Simulation summary

* Co in P63/mmc, cleavage through a sheet of Te on Co sites in the (0001) plane, 4.78 Te per nm² or 1 per 4 primitive cells of the plane, neutral cell, cut between atomic planes 1.98 Å apart: DFT (PBEsol) (remark: this method missed its lab check) change in relaxed work of separation per Te atom (bulk-to-surface segregation energy, negative if embrittling) -2.59 eV, relaxed (W_sep − W_sep,pure)/W_sep,pure -39.2 %
* amorphous InGaZnO4 generated with a cooling rate of 3 K/ps, O atom (bonded to 2 In, 1 Ga and 1 Zn at 1.86 to 2.30 Å), defect-free, melt-quenched sample 7: r2SCAN meta-GGA (remark: such values missed their lab check; a learned potential made the glass) oxygen-17 quadrupolar coupling C_Q -2.12 MHz, electric field gradient asymmetry parameter 0.85